Simulation summary

- amorphous In-Ga-Zn oxide (In:Ga:Zn = 3:1:1), 14 O atoms (those within 4 Å of the defect) at an O vacancy holding one H (charge -1; as H on metal; the missing O was bonded to 2 In and 1 Ga; nearest metals In at 2.0 Å, Ga at 2.2 Å, In at 2.3 Å, In at 3.4 Å and Ga at 3.6 Å): r²SCAN (remark: not checked against measurements; a learned potential made the glass; metals trap two of the electrons, and in HSE06 such forms are almost never as stable as charge +1; without the cell's charged background, about 0.2 eV higher per unit of positive charge) mean O 1s binding energy shift in the initial-state approximation, relative to the same atoms without the defect -0.02 eV
- amorphous In-Ga-Zn-O (In:Ga:Zn = 2:3:1), 10 O atoms (those within 4 Å of the defect) at interstitial H (charge -1; as H on metal; nearest metals In at 1.7 Å, Zn at 2.7 Å, Zn at 2.9 Å, Ga at 3.3 Å and Ga at 3.8 Å): r²SCAN (remark: not checked against measurements; a learned potential made the glass; usually not the lowest form at this charge; includes a lasting rearrangement of the glass; without the cell's charged background, about 0.2 eV higher per unit of positive charge) mean O 1s binding energy shift in the initial-state approximation, relative to the same atoms without the defect 0.00 eV
- a-InGaO (In:Ga = 1:1), 12 O atoms (those within 4 Å of the defect) at an O vacancy (charge +2; the missing O was bonded to 1 In and 2 Ga; nearest metals Ga at 1.8 Å, Ga at 2.3 Å, In at 2.5 Å, In at 3.1 Å and In at 3.4 Å): r²SCAN (remark: not checked against measurements; a learned potential made the glass; without the cell's charged background, about 0.2 eV higher per unit of positive charge) mean O 1s binding energy shift in the initial-state approximation, relative to the same atoms without the defect -0.02 eV
- amorphous In-Ga-Zn-O (In:Ga:Zn = 2:1:3), 11 O atoms (those within 4 Å of the defect) at an O vacancy holding one H (charge +1; as H on metal; the missing O was bonded to 3 In and 1 Zn; nearest metals In at 2.0 Å, In at 2.1 Å, Zn at 2.5 Å, In at 2.6 Å and Zn at 3.2 Å): r²SCAN (remark: not checked against measurements; a learned potential made the glass; without the cell's charged background, about 0.2 eV higher per unit of positive charge) mean O 1s binding energy shift in the initial-state approximation, relative to the same atoms without the defect 0.22 eV
- amorphous In-Ga oxide (In:Ga = 3:1), 20 non-hydroxyl O atoms (those within 4 Å of the defect) at an O vacancy holding two H (charge +2; as one H on metal and a hydroxyl; the missing O was bonded to 3 In and 1 Ga; nearest metals Ga at 2.0 Å, In at 2.1 Å, In at 2.2 Å, In at 2.4 Å and In at 3.6 Å): r²SCAN (remark: not checked against measurements; a learned potential made the glass; without the cell's charged background, about 0.2 eV higher per unit of positive charge) mean O 1s binding energy shift in the initial-state approximation, relative to the same atoms without the defect 0.21 eV
- a-InGaO (In:Ga = 1:5), 14 O atoms (those within 4 Å of the defect) at interstitial H (charge -1; as H on metal; nearest metals Ga at 1.5 Å, In at 2.5 Å, Ga at 2.8 Å, Ga at 2.9 Å and Ga at 3.2 Å): r²SCAN (remark: not checked against measurements; a learned potential made the glass; usually not the lowest form at this charge; without the cell's charged background, about 0.2 eV higher per unit of positive charge) mean O 1s binding energy shift in the initial-state approximation, relative to the same atoms without the defect -0.02 eV
- amorphous In-Ga-Zn-O (In:Ga:Zn = 3:1:2), 11 O atoms (those within 4 Å of the defect) at an O vacancy holding one H (charge -1; as H on metal; the missing O was bonded to 3 In; nearest metals In at 1.9 Å, In at 2.2 Å, In at 2.2 Å, Zn at 3.5 Å and Zn at 3.5 Å): r²SCAN (remark: not checked against measurements; a learned potential made the glass; it may ionize in a larger cell; metals trap two of the electrons, and in HSE06 such forms are almost never as stable as charge +1; includes a lasting rearrangement of the glass; without the cell's charged background, about 0.2 eV higher per unit of positive charge) mean O 1s binding energy shift in the initial-state approximation, relative to the same atoms without the defect 0.02 eV
- amorphous In-Ga-Zn-O (In:Ga:Zn = 3:2:1), 13 O atoms (those within 4 Å of the defect) at interstitial H (charge -1; as H on metal; nearest metals In at 1.8 Å, Ga at 2.5 Å, Zn at 2.7 Å, In at 3.0 Å and Ga at 3.1 Å): r²SCAN (remark: not checked against measurements; a learned potential made the glass; usually not the lowest form at this charge; without the cell's charged background, about 0.2 eV higher per unit of positive charge) mean O 1s binding energy shift in the initial-state approximation, relative to the same atoms without the defect -0.20 eV
- amorphous In-Ga oxide (In:Ga = 1:2), 13 O atoms (those within 4 Å of the defect) at interstitial H (charge -1; as H on metal; nearest metals Ga at 1.7 Å, In at 1.9 Å, Ga at 3.0 Å, Ga at 3.3 Å and In at 3.3 Å): r²SCAN (remark: not checked against measurements; a learned potential made the glass; usually not the lowest form at this charge; without the cell's charged background, about 0.2 eV higher per unit of positive charge) mean O 1s binding energy shift in the initial-state approximation, relative to the same atoms without the defect -0.20 eV
- amorphous In-Ga-Zn-O (In:Ga:Zn = 1:3:2), 12 O atoms (those within 4 Å of the defect) at an O vacancy (charge 0; the missing O was bonded to 1 In and 2 Ga; nearest metals Ga at 1.8 Å, In at 1.8 Å, Ga at 2.8 Å, Ga at 3.3 Å and Zn at 3.3 Å): r²SCAN (remark: not checked against measurements; a learned potential made the glass) mean O 1s binding energy shift in the initial-state approximation, relative to the same atoms without the defect -0.30 eV
- a-InZnO (In:Zn = 2:1), 13 non-hydroxyl O atoms (those within 4 Å of the defect) at interstitial H (charge -1; as a hydroxyl; nearest metals In at 2.2 Å, In at 2.5 Å, Zn at 2.5 Å, In at 2.9 Å and Zn at 3.2 Å): r²SCAN (remark: not checked against measurements; a learned potential made the glass; it may ionize in a larger cell; metals trap two of the electrons, and in HSE06 such forms are almost never as stable as charge +1; without the cell's charged background, about 0.2 eV higher per unit of positive charge) mean O 1s binding energy shift in the initial-state approximation, relative to the same atoms without the defect 0.02 eV
- amorphous In-Ga-Zn-O (In:Ga:Zn = 5:1:6), 13 O atoms (those within 4 Å of the defect) at an O vacancy holding one H (charge -1; as H on metal; the missing O was bonded to 3 In and 1 Ga; nearest metals In at 2.2 Å, In at 2.6 Å, Ga at 2.7 Å, In at 2.8 Å and In at 3.3 Å): r²SCAN (remark: not checked against measurements; a learned potential made the glass; it may ionize in a larger cell; metals trap two of the electrons, and in HSE06 such forms are almost never as stable as charge +1; without the cell's charged background, about 0.2 eV higher per unit of positive charge) mean O 1s binding energy shift in the initial-state approximation, relative to the same atoms without the defect -0.04 eV
- amorphous In-Ga-Zn-O (In:Ga:Zn = 1:3:6), 12 O atoms (those within 4 Å of the defect) at an O vacancy (charge +2; the missing O was bonded to 1 Ga and 3 Zn; nearest metals Zn at 2.0 Å, Zn at 2.5 Å, Zn at 2.8 Å, Zn at 2.8 Å and Ga at 3.0 Å): r²SCAN (remark: not checked against measurements; a learned potential made the glass; includes a lasting rearrangement of the glass; without the cell's charged background, about 0.2 eV higher per unit of positive charge) mean O 1s binding energy shift in the initial-state approximation, relative to the same atoms without the defect 0.17 eV
- amorphous In-Ga-Zn-O (In:Ga:Zn = 10:1:1), 12 O atoms (those within 4 Å of the defect) at an O vacancy holding one H (charge -1; as H on metal; the missing O was bonded to 4 In; nearest metals In at 2.0 Å, In at 2.4 Å, Zn at 2.6 Å, In at 2.8 Å and In at 2.8 Å): r²SCAN (remark: not checked against measurements; a learned potential made the glass; it may ionize in a larger cell; metals trap two of the electrons, and in HSE06 such forms are almost never as stable as charge +1; includes a lasting rearrangement of the glass; without the cell's charged background, about 0.2 eV higher per unit of positive charge) mean O 1s binding energy shift in the initial-state approximation, relative to the same atoms without the defect 0.15 eV
- a-InZnO (In:Zn = 5:1), 12 non-hydroxyl O atoms (those within 4 Å of the defect) at interstitial H (charge -1; as a hydroxyl; nearest metals Zn at 2.2 Å, In at 2.4 Å, In at 2.5 Å, In at 2.7 Å and In at 3.1 Å): r²SCAN (remark: not checked against measurements; a learned potential made the glass; the structure isn't a minimum in HSE06; it may ionize in a larger cell; metals trap two of the electrons, and in HSE06 such forms are almost never as stable as charge +1; includes a lasting rearrangement of the glass; without the cell's charged background, about 0.2 eV higher per unit of positive charge) mean O 1s binding energy shift in the initial-state approximation, relative to the same atoms without the defect 0.00 eV